1. In2AlSb2As [Imm2], (010) surface, 13.3 Å film: DFT (PBEsol) surface energy γ 0.45 J/m2
2. α-MoSi2 [I4/mmm], (110) surface, 6.8 Å film: AM05 (remark: doubtful: it includes the strain energy of another functional's geometry) surface energy γ 2.42 J/m2
3. In2AlSb3 [I-4m2], (100) surface plane, film 4.5 angstroms in thickness: WC (remark: doubtful: it includes the strain energy of another functional's geometry) surface energy γ 0.45 J/m2
4. FeNi4 [C2/m], (100) surface plane, film 10.8 angstroms in thickness: MACE-MPA-0 (machine-learned potential) surface energy γ 2.65 J/m2
5. bcc molybdenum, (110) surface plane, film 11.2 angstroms in thickness: DFT (PBEsol) (remark: doubtful: it includes the strain energy of another functional's geometry) surface energy γ 3.14 J/m2 [measured: Mo (Im-3m): mean surface energy = 1.96 J/m² (at melting point)]
6. Mn2Fe3 [Fmmm], (001) surface plane, film 9.9 angstroms in thickness: MACE-MPA-0 (machine-learned potential) surface energy γ 2.66 J/m2
7. Cd2SSe [P3m1], (11-20) surface, 8.6 Å film: PET-OMAD-S (machine-learned potential) surface energy γ 0.32 J/m2
8. Si3C [R3m], (11-20) surface plane, film 4.9 angstroms in thickness: DFT-LDA (remark: doubtful: it includes the strain energy of another functional's geometry) surface energy γ 1.28 J/m2
9. AgGaNBr [R3m], (11-20) surface plane, film 6.6 angstroms in thickness: r2SCAN meta-GGA surface energy γ 0.45 J/m2
10. TiVO4 [Cmmm], (100) surface plane, film 9.7 angstroms in thickness: PET-OMat-S (machine-learned potential) surface energy γ 0.71 J/m2
11. Pt3Se4Te2 [C2/m], (100) surface plane, film 6.7 angstroms in thickness: MACE-MPA-0 (machine-learned potential) surface energy γ 0.50 J/m2
12. silver subfluoride (Ag2F) [P-3m1], (11-20) surface plane, film 7.6 angstroms in thickness: MACE-MPA-0 (machine-learned potential) surface energy γ 0.64 J/m2
13. ordered In0.5Ga0.5N [Cm], (010) surface plane, film 5.0 angstroms in thickness: r²SCAN+D3(BJ)-ATM (remark: doubtful: it includes the strain energy of another functional's geometry) surface energy γ 1.82 J/m2
14. B1 hafnium nitride, (001) surface plane, film 13.6 angstroms in thickness: DFT (PBE) surface energy γ 1.44 J/m2
15. manganese disulfide (MnS2) [Pa-3], (001) surface plane, film 8.3 angstroms in thickness: PET-OMat-S (machine-learned potential) surface energy γ 0.92 J/m2
16. Ge2SbAuTe5 [P3m1], (11-20) surface, 8.6 Å film: DFT (PBE) surface energy γ 0.18 J/m2
17. TaMoN2 [P-3m1], (10-10) surface plane, film 9.9 angstroms in thickness: DFT (PBEsol) surface energy γ 2.30 J/m2
18. MoGeSi [I4mm], (110) surface plane, film 9.2 angstroms in thickness: PET-OMAD-S (machine-learned potential) surface energy γ 1.88 J/m2
19. ordered GaAs0.5Sb0.5 [P3m1], (11-20) surface plane, film 4.2 angstroms in thickness: r2SCAN meta-GGA surface energy γ 0.43 J/m2
20. Tl2NiSnTe4 [I-42m], (100) surface plane, film 4.2 angstroms in thickness: DFT (PBEsol) surface energy γ 0.29 J/m2
21. rhombohedral antimony, (10-11) surface plane, film 7.2 angstroms in thickness: DFT (PBEsol) (remark: doubtful: it includes the strain energy of another functional's geometry) surface energy γ 0.39 J/m2
22. ferroelectric orthorhombic hafnium oxide, (010) surface plane, film 10.1 angstroms in thickness: DFT-LDA (remark: doubtful: it includes the strain energy of another functional's geometry) surface energy γ 2.15 J/m2
23. ordered In0.5Al0.5P [Pmc21], (110) surface plane, film 10.4 angstroms in thickness: SevenNet-l3i5 (machine-learned potential) surface energy γ 0.65 J/m2
24. MoRu [P-6m2], (11-20) surface plane, film 6.8 angstroms in thickness: DFT (PBE) (remark: doubtful: it includes the strain energy of another functional's geometry) surface energy γ 2.65 J/m2